Calculated properties

tetragonal TiAl3 intermetallic [I4/mmm, tetragonal], interstitial B (B_i) diffusion, fastest diffusion direction, in the (001) plane, p(B2H6) = p(H2) = 1 bar, assuming a dilute solution and no compound formation by RPBE + harmonic transition-state theory on rescaled r2SCAN geometries and vibrations (remark: not checked against measurements; beyond the dilute limit, so only a formal value) -> log10 permeability in atoms/(m·s) at 400 °C 11.5, log10 permeability in atoms/(m·s) at 800 °C 17.6
tetragonal NbAl3 intermetallic [I4/mmm, tetragonal], interstitial F (F_i) diffusion, along the fastest axis, which lies in the (001) plane, F2 pressure of 1 bar, dilute-solution approximation, ignoring compound phases by r2SCAN+rVV10 + harmonic transition-state theory on rescaled r2SCAN geometries and vibrations (remark: not checked against measurements; a lower path may have been missed; the barrier differs much at the rougher settings that chose the path; beyond the dilute limit, so only a formal value) -> log10 permeability in atoms/(m·s) at 100 °C 22.4, log10 permeability in atoms/(m·s) at 400 °C 20.5, log10 permeability in atoms/(m·s) at 800 °C 19.8
cubic TiN (titanium nitride) [Fm-3m, cubic], interstitial I (I_i) diffusion, at rest I takes a site of N and pushes that atom out, under 1 bar each of HI and H2, as if the solution stayed dilute and no compound formed by r2SCAN+rVV10 + harmonic transition-state theory on rescaled r2SCAN geometries and vibrations (remark: not checked against measurements; the small cell strains the interstitial, raising its energy; the small cell strains the saddle, raising its energy; a lower path may have been missed) -> log10 permeability in atoms/(m·s) at 100 °C -238.6, log10 permeability in atoms/(m·s) at 400 °C -124.7, log10 permeability in atoms/(m·s) at 800 °C -71.8
Rh [Fm-3m], I migration by the interstitial mechanism, on the way I takes a site of Rh and pushes that atom out, under 1 bar of I2, as if the solution stayed dilute and no compound formed by r2SCAN+rVV10 + harmonic transition-state theory on rescaled r2SCAN geometries and vibrations (remark: not checked against measurements; the small cell strains the interstitial, raising its energy; the small cell strains the saddle, raising its energy; one saddle of the network is mostly a move of host atoms, with an assumed prefactor; the barrier differs much at the rougher settings that chose the path) -> log10 permeability in atoms/(m·s) at 100 °C -108.1, log10 permeability in atoms/(m·s) at 400 °C -51.9, log10 permeability in atoms/(m·s) at 800 °C -25.8
tetragonal CuAl2 intermetallic [I4/mcm, tetragonal], interstitial Cl (Cl_i) diffusion, parallel to [001], where diffusion is fastest, HCl and H2 partial pressures of 1 bar each, dilute-solution approximation, ignoring compound formation by RPBE + harmonic transition-state theory on rescaled r2SCAN geometries and vibrations (remark: not checked against measurements) -> log10 permeability in atoms/(m·s) at 100 °C -24.3, log10 permeability in atoms/(m·s) at 400 °C -5.8, log10 permeability in atoms/(m·s) at 800 °C 2.8
cubic Mo [Im-3m, cubic], interstitial Ar (Ar_i) diffusion, argon pressure of 1 bar, dilute limit assumed, ignoring compound formation by r2SCAN+rVV10 + harmonic transition-state theory on rescaled r2SCAN geometries and vibrations (remark: not checked against measurements) -> log10 permeability in atoms/(m·s) at 100 °C -160.8, log10 permeability in atoms/(m·s) at 400 °C -82.4, log10 permeability in atoms/(m·s) at 800 °C -46.1
hexagonal Ti [P63/mmc, hexagonal], interstitial N (N_i) diffusion, parallel to [001], where diffusion is fastest, NH3 and H2 partial pressures of 1 bar each, dilute-solution approximation, ignoring compound formation by RPBE + harmonic transition-state theory on rescaled r2SCAN geometries and vibrations (remark: the same calculation in r2SCAN missed its lab check on diffusivities; beyond the dilute limit, so only a formal value) -> log10 permeability in atoms/(m·s) at 100 °C 32.2, log10 permeability in atoms/(m·s) at 400 °C 28.6, log10 permeability in atoms/(m·s) at 800 °C 27.1
cubic Cu [Fm-3m, cubic], interstitial N (N_i) diffusion, p(NH3) = p(H2) = 1 bar, assuming a dilute solution and no compound formation by RPBE + harmonic transition-state theory on rescaled r2SCAN geometries and vibrations (remark: the same calculation in r2SCAN missed its lab check on diffusivities) -> log10 permeability in atoms/(m·s) at 100 °C -26.6, log10 permeability in atoms/(m·s) at 400 °C -3.8, log10 permeability in atoms/(m·s) at 800 °C 7.0
TaN [P-6m2], O migration by the interstitial mechanism, in the fastest direction, along [001], under 1 bar of O2, as if the solution stayed dilute and no compound formed by RPBE + harmonic transition-state theory on rescaled r2SCAN geometries and vibrations (remark: not checked against measurements; a lower path may have been missed) -> log10 permeability in atoms/(m·s) at 100 °C -41.1, log10 permeability in atoms/(m·s) at 400 °C -14.9, log10 permeability in atoms/(m·s) at 800 °C -2.8
cubic Mo3Al intermetallic [Pm-3n, cubic], interstitial F (F_i) diffusion, at 1 bar F2, assuming a dilute solution and no compound formation by r2SCAN+rVV10 + harmonic transition-state theory on rescaled r2SCAN geometries and vibrations (remark: not checked against measurements) -> log10 permeability in atoms/(m·s) at 100 °C -1.8, log10 permeability in atoms/(m·s) at 400 °C 7.0, log10 permeability in atoms/(m·s) at 800 °C 11.1
cubic TaC (tantalum carbide) [Fm-3m, cubic], interstitial F (F_i) diffusion, at rest F takes a site of C and pushes that atom out, under 1 bar each of HF and H2, as if the solution stayed dilute and no compound formed by r2SCAN + harmonic transition-state theory (remark: not checked against measurements; one saddle of the network is mostly a move of host atoms, with an assumed prefactor) -> log10 permeability in atoms/(m·s) at 100 °C -71.2, log10 permeability in atoms/(m·s) at 400 °C -31.7, log10 permeability in atoms/(m·s) at 800 °C -13.3
cubic NiAl intermetallic [Pm-3m, cubic], interstitial P (P_i) diffusion, at 1 bar P2, assuming a dilute solution and no compound formation by PBEsol + harmonic transition-state theory on rescaled r2SCAN geometries and vibrations (remark: not checked against measurements) -> log10 permeability in atoms/(m·s) at 100 °C -21.9, log10 permeability in atoms/(m·s) at 400 °C -4.2, log10 permeability in atoms/(m·s) at 800 °C 3.9
W [Im-3m], P migration by the interstitial mechanism, under 1 bar each of PH3 and H2, as if the solution stayed dilute and no compound formed by r2SCAN + harmonic transition-state theory (remark: not checked against measurements; the barrier differs much at the rougher settings that chose the path) -> log10 permeability in atoms/(m·s) at 100 °C -60.9, log10 permeability in atoms/(m·s) at 400 °C -23.9, log10 permeability in atoms/(m·s) at 800 °C -6.5
cubic Ta [Im-3m, cubic], interstitial Cl (Cl_i) diffusion, p(HCl) = p(H2) = 1 bar, assuming a dilute solution and no compound formation by RPBE + harmonic transition-state theory on rescaled r2SCAN geometries and vibrations (remark: not checked against measurements) -> log10 permeability in atoms/(m·s) at 100 °C -37.1, log10 permeability in atoms/(m·s) at 400 °C -13.0, log10 permeability in atoms/(m·s) at 800 °C -1.8
cubic AuAl2 intermetallic [Fm-3m, cubic], interstitial O (O_i) diffusion, at 1 bar O2, assuming a dilute solution and no compound formation by PBEsol + harmonic transition-state theory on rescaled r2SCAN geometries and vibrations (remark: not checked against measurements; beyond the dilute limit, so only a formal value) -> log10 permeability in atoms/(m·s) at 100 °C 38.0, log10 permeability in atoms/(m·s) at 400 °C 29.1, log10 permeability in atoms/(m·s) at 800 °C 25.0
hexagonal Ru [P63/mmc, hexagonal], interstitial N (N_i) diffusion, direction of maximum diffusivity [001], in N2 at 1 bar, extrapolated from infinite dilution, compound phases not considered by PBEsol + harmonic transition-state theory on rescaled r2SCAN geometries and vibrations (remark: the same calculation in r2SCAN missed its lab check on diffusivities) -> log10 permeability in atoms/(m·s) at 100 °C -18.3, log10 permeability in atoms/(m·s) at 400 °C -2.2, log10 permeability in atoms/(m·s) at 800 °C 5.4
cubic Ni3Si (nickel silicide) [Pm-3m, cubic], interstitial O (O_i) diffusion, p(H2O) = p(H2) = 1 bar, assuming a dilute solution and no compound formation by r2SCAN+rVV10 + harmonic transition-state theory on rescaled r2SCAN geometries and vibrations (remark: not checked against measurements) -> log10 permeability in atoms/(m·s) at 100 °C -35.8, log10 permeability in atoms/(m·s) at 400 °C -10.7, log10 permeability in atoms/(m·s) at 800 °C 1.1
cubic WN (tungsten nitride) [Pm-3m, cubic], interstitial F (F_i) diffusion, at rest F takes a site of N and pushes that atom out, under 1 bar of F2, as if the solution stayed dilute and no compound formed by RPBE + harmonic transition-state theory on rescaled r2SCAN geometries and vibrations (remark: not checked against measurements; the lowest interstitial has a host atom off its site, which may take a high barrier to reach; in the undisturbed crystal it would dissolve less, bind to vacancies much more strongly and perhaps move faster; a lower path may have been missed; reaching this path from the most stable site may cost more; beyond the dilute limit, so only a formal value) -> log10 permeability in atoms/(m·s) at 100 °C -35.4, log10 permeability in atoms/(m·s) at 400 °C -11.7
hexagonal Co [P63/mmc, hexagonal], interstitial H (H_i) diffusion, ferromagnetic, no tunneling, in the fastest direction, nearly isotropic, under 1 bar of H2, as if the solution stayed dilute and no compound formed by PBEsol + harmonic transition-state theory on rescaled RPBE geometries and vibrations (remark: the same calculation in RPBE missed its lab check on activation energies; beyond the dilute limit, so only a formal value) -> log10 permeability in atoms/(m·s) at 100 °C 12.5
orthorhombic TiSi (titanium silicide) [Pnma, orthorhombic], interstitial N (N_i) diffusion, parallel to [010], where diffusion is fastest, NH3 and H2 partial pressures of 1 bar each, dilute-solution approximation, ignoring compound formation by RPBE + harmonic transition-state theory on rescaled r2SCAN geometries and vibrations (remark: not checked against measurements) -> log10 permeability in atoms/(m·s) at 100 °C -8.2, log10 permeability in atoms/(m·s) at 400 °C 6.0, log10 permeability in atoms/(m·s) at 800 °C 12.8
orthorhombic NiSi (nickel silicide) [Pnma, orthorhombic], interstitial S (S_i) diffusion, parallel to [010], the direction of highest diffusivity, in S2 gas at 1 bar, treated as a dilute solid solution with no compound phases, at equilibrium S replaces one Ni and pushes it off its site by PBEsol + harmonic transition-state theory on rescaled r2SCAN geometries and vibrations (remark: not checked against measurements; the small cell strains the saddle, raising its energy; the barrier within one plane is at rougher settings; one saddle of the network is mostly a move of host atoms, with an assumed prefactor; an unconverged hop may be higher; a lower path may have been missed) -> log10 permeability in atoms/(m·s) at 100 °C -35.6, log10 permeability in atoms/(m·s) at 400 °C -12.2, log10 permeability in atoms/(m·s) at 800 °C -1.3
cubic Ir [Fm-3m, cubic], interstitial S (S_i) diffusion, p(H2S) = p(H2) = 1 bar, assuming a dilute solution and no compound formation by PBEsol + harmonic transition-state theory on rescaled r2SCAN geometries and vibrations (remark: not checked against measurements; the small cell strains the interstitial, raising its energy; the small cell strains the saddle, raising its energy) -> log10 permeability in atoms/(m·s) at 100 °C -77.1, log10 permeability in atoms/(m·s) at 400 °C -34.0, log10 permeability in atoms/(m·s) at 800 °C -14.0
tetragonal Ti2N (titanium nitride) [P42/mnm, tetragonal], interstitial O (O_i) diffusion, parallel to [001], where diffusion is fastest, H2O and H2 partial pressures of 1 bar each, dilute-solution approximation, ignoring compound formation by PBEsol + harmonic transition-state theory on rescaled r2SCAN geometries and vibrations (remark: not checked against measurements; one saddle of the network is mostly a move of host atoms, with an assumed prefactor; beyond the dilute limit, so only a formal value) -> log10 permeability in atoms/(m·s) at 100 °C 36.4, log10 permeability in atoms/(m·s) at 400 °C 29.1, log10 permeability in atoms/(m·s) at 800 °C 25.8
orthorhombic RhSi (rhodium silicide) [Pnma, orthorhombic], interstitial O (O_i) diffusion, parallel to [010], where diffusion is fastest, H2O and H2 partial pressures of 1 bar each, dilute-solution approximation, ignoring compound formation by RPBE + harmonic transition-state theory on rescaled r2SCAN geometries and vibrations (remark: not checked against measurements; rough, as the barrier is comparable to kT) -> log10 permeability in atoms/(m·s) at 100 °C -20.0, log10 permeability in atoms/(m·s) at 400 °C -2.1, log10 permeability in atoms/(m·s) at 800 °C 6.3